First-principles data

At the HSE06 level, BeZn3S4 [P-43m, No. 215] (remark: doubtful: it includes the strain energy of another functional's geometry) shows an energy of mixing ΔE_mix (reference states: ZnS and BeS, both in space group F-43m) of 23.76 meV atom⁻¹.